Crystal & System & Theory & new H-Si bond length in the product [Å] \\
\hline
otherwise H-covered 3C-SiC(001)-2×1 & reaction CH3* → CH2* + H* (decomposition of an adsorbed fragment; the group's H moves to a surface Si atom that is bonded to its site) at the two atoms of one dimer (Si-CH3 and bare Si), 1.52 nm² cell & r²SCAN+rVV10 & 1.49 \\